Calculated properties

Task: estimate the DFT-r2SCAN result for oxygen vacancy in amorphous In–Ga–Zn–O (In:Ga:Zn = 1:4:1) (realization no. 4 of the 174-atom cell) (remark: a learned potential made the glass; not checked against measurements; the RPA puts such levels lower in energy).
Answer: CTL (+2/0) depth from the CBM, most stable site at each charge -0.03 eV

Q: What does DFT-r2SCAN give for the N_O defect in a-In-Ga-Zn-O with a cation ratio of In:Ga:Zn = 5:1:6 (O site, defect-free cell: d(O–Zn) = 1.99, 2.12 Å, d(O–In) = 2.05, 2.31 Å) (remark: a learned potential made the glass; not checked against measurements, and a related check on crystals missed; a single hole may be bound too weakly; one site in one model; the holes would rather be in the valence band)?
A: The donor ionization energy (+1/0) is 1.12 eV and the E(+1/0) - E_VBM is -0.02 eV.